First-principles data

When Ag7In5 in Imm2 (ε = +2.4% along [100], all other strain components zero) is calculated with GGA-PBEsol, the mean distance to the nearest neighbour is 2.894 Å, the shortest distance from Ag to its first shell of neighbours is 2.879 Å and the longest distance from Ag to its first shell of neighbours is 3.219 Å.